First-principles data

Task: estimate the DD-RSH-CAM result for palladium at an interstitial site in diamond cubic silicon (Fd-3m, No. 227) (remark: a lower state may be missing; a further charge may be stable; this method missed its lab check).
Answer: only stable charge 0.00 e

Task: estimate the B2GP-PLYP-D3(BJ)//ωB97X-D3(BJ) result for the gas-phase dissociative electron attachment e⁻ + SiMe2(OEt) → SiMe2⁻ + OEt (remark: not checked against measurements; a structure keeps a stray imaginary mode).
Answer: thermochemical threshold energy at 0 K 3.41 eV

Task: estimate the r2SCAN ΔSCF on r2SCAN+rVV10 geometries result for a Si atom (in SiH; bonded to H, and to 2 Ru of the surface) of reacted SiH2 (split into SiH (on Ru) and H (on Ru)) on clean (110) surface of RuAl (coverage 1.00 per nm²) (remark: not checked against measurements; other products may be lower).
Answer: core-level Si 2p3/2 binding-energy shift (relative to Si bonded to 2 H in gaseous SiH2, after adding the adsorbate-free surface's work function) -4.37 eV, initial-state part of the Si 2p3/2 shift (relative to Si bonded to 2 H in gaseous SiH2, after adding the adsorbate-free surface's work function) 0.10 eV and final-state (screening) part of the Si 2p3/2 shift (relative to Si bonded to 2 H in gaseous SiH2, after adding the adsorbate-free surface's work function) -4.47 eV

Task: estimate the r2SCAN-D4/SMD//B3LYP-D4 with no outer waters result for the formation of [Hg(C2H3N3)(H2O)5]²⁺ from [Hg(H2O)6]²⁺ and C2H3N3 in aqueous solution with release of H2O (ligand, in any protonation state: 1,2,4-triazole) (remark: the same calculation in ωB97M-V/SMD missed its lab check; the method's mean absolute error on like measurements is 8.8 log units).
Answer: log10 of the binding constant at 25 °C 3.1

Task: estimate the PBEsol ΔSCF on r2SCAN+rVV10 geometries result for a surface O atom (bonded to Ru, and to C of the adsorbate; 1.0 Å above the adsorbate-free surface's top heavy atom) beside reacted hexafluorobutadiene (split into F (on Ru) and C4F5 (on O and Ru)) on Ru(0001), with a quarter layer of O in hcp hollows (2×2) (coverage 0.99 per nm²) (remark: its lab check passed, but had no case like this; other products may be lower).
Answer: core-level O 1s binding energy (from the Fermi level, calibrated to one measured line) 531.89 eV

Q: What does hybrid DFT (HSE06) give for a lutetium substitutional on hafnium in HfO2 (hafnia) (Pca21, No. 29) (net spin 2 μB at charge +1 and 1 μB at charge 0) (remark: the same atoms are lower as another defect; from an extrapolated curve; such values missed their lab check)?
A: The relaxation energy (charge +1, from the geometry of charge 0) is 0.95 eV and the Huang Rhys factor (charge +1, from the geometry of charge 0) is 30.

Q: What does rev-vdW-DF2 with HSE06 band edges give for a zirconium substitutional on germanium in alpha-germanium selenide (with the pure elements as reservoirs) (remark: not checked against measurements)?
A: The formation energy with Fermi level in mid gap is -1.20 eV and the most stable charge with Fermi level in mid gap is 2 e.

Q: What does harmonic transition-state theory on RPBE//rev-vdW-DF2 give for H* + CoCl2* → HCl* + CoCl* on Si-terminated CoSi2(111) (remark: the saddle is only one stage's, and another may be higher; DFT didn't follow the whole path)?
A: The log10 of the forward rate constant in s⁻¹ (200 °C, per site at unit coverages) is 3.9, the log10 of the forward rate constant in s⁻¹ (300 °C, per site at unit coverages) is 5.7, the log10 of the forward rate constant in s⁻¹ (400 °C, per site at unit coverages) is 6.9 and the log10 of the backward rate constant in s⁻¹ (300 °C, per site at unit coverages) is 10.9.

Task: estimate the r2SCAN on HSE06 geometries result for an oxygen substitutional on nitrogen paired with hydrogen at an interstitial site in wurtzite aluminum nitride (charge +1, spin 1/2, about Cs symmetry, nucleus: H with 3 Al at 1.96 to 2.02 Å and 3 N at 2.08 to 2.14 Å, part of the defect and with the most spin) (remark: this charge is never the stable one).
Answer: isotropic ¹H hyperfine coupling a 1113 MHz, axial ¹H hyperfine coupling b (A∥ = a + 2b) 2.77 MHz and net spin on the atom (in its Voronoi cell) 0.510 electrons

Task: estimate the HSE06 on r2SCAN geometries result for InAs (F-43m) with a substitutional beryllium concentration of 1.1×10²¹ cm⁻³ (6.25% of the indium sublattice) (periodic array of neutral dopants, at the undoped r2SCAN+rVV10 lattice, no spin-orbit coupling) (remark: not checked against measurements).
Answer: number of free holes per dopant 1 and computed band gap of the undoped host 0.377 eV

Task: estimate the optB88-vdW//rev-vdW-DF2 result for the reaction Ir(EtCp)(chd)(g) + 13/2 N2H4(g) → Ir(s) + 13 HCN(g) + 15 H2(g) (chd: 1,3-cyclohexadiene) (remark: this method missed its lab check, putting depositions too far uphill).
Answer: electronic reaction energy 13.83 eV, reaction free energy with each gas at 1 bar (200 °C) -4.20 eV, reaction free energy with each gas at 1 bar (300 °C) -7.09 eV and reaction free energy with each gas at 1 bar (400 °C) -10.03 eV

Task: estimate the HSE06 ΔSCF result for an O atom (bonded to 2 Hf at 2.09 to 2.10 Å and 1 Zr at 2.21 Å; 2.5 Å from the defect's centre; 5.5 Å into the orthorhombic Hf0.5Zr0.5O2 from the interface) at an O vacancy (charge +2; 3.0 Å into the orthorhombic Hf0.5Zr0.5O2 from the interface) in a stack of amorphous SiO2 with an orthorhombic Hf0.5Zr0.5O2(100) overlayer (remark: atoms' shifts narrowly missed their lab check; one small model of the interface; the alloy is an ordered stand-in).
Answer: core-level O 1s binding-energy shift (relative to the same atom without the defect) 0.61 eV